DFT (PBEsol) gives WAl3 [I4/mmm] an electronic density of states near the Fermi level (within about 0.2 eV) of 0.667 states/eV per atom and a mean Fermi velocity ⟨vF⟩ of 3.898 10⁵ m/s. DFT (PBE) gives Sn [Ia-3] an electronic density of states near the Fermi level (within about 0.2 eV) of 0.286 states/eV per atom. rSCAN predicts that ZrWSe5 [I4mm, no. 107] (at 1.5 GPa) (remark: doubtful) has an electronic density of states near the Fermi level (within about 0.2 eV) of 0.517 states/eV per atom. DFT (PBEsol) gives TaNbP2 [Pmm2, no. 25] an electronic density of states near the Fermi level (within about 0.2 eV) of 0.108 states/eV per atom.